Computed values

Q: What does DFT-r2SCAN give for a Si dangling bond (backed by three Si, a centre of the Pb family) with added H near the interface of SiO2 on (110) silicon (in the silicon, 0.9 Å away from interface 2) (remark: one site in one model; a lower structure may be missing; the same calculation in HSE06 missed its lab check)?
A: The passivation energy relative to H2 molecules (negative if exothermic) with the Fermi level at Si midgap is -0.99 eV.

Q: What does transition-state theory on optB88-vdW//r2SCAN+rVV10 give for the reaction Ru(EtCp)(dmpd) → C14H19Ru* + H* (by C-H scission; Ru(EtCp)(dmpd) = (2,4-dimethylpentadienyl)(ethylcyclopentadienyl)ruthenium) at a full inhibitor layer of trimethoxy(propyl)silane (bound by Si(nPr)(OMe)3 → SiC6H15O3* + ½ H2; 1.9 per nm²) on pristine Ru(0001) (at a gas pressure of 10 Pa, in a 1.57 nm² simulation cell) (remark: not checked against measurements; a product has no bond to the surface, and might desorb; an unconfirmed saddle; assumes that the H is carried off; with estimated vibrations)?
A: The log10 of the net rate per site in s⁻¹ at 150 °C, ignoring competing reactions is -12.2, the log10 of the net rate per site in s⁻¹ at 250 °C, ignoring competing reactions is -10.1 and the log10 of the net rate per site in s⁻¹ at 350 °C, ignoring competing reactions is -8.6.